First-principles data

## ScB₂C₂ in Pbam
r2SCAN results
net magnetic moment μ: 0.00 Bohr magnetons per atom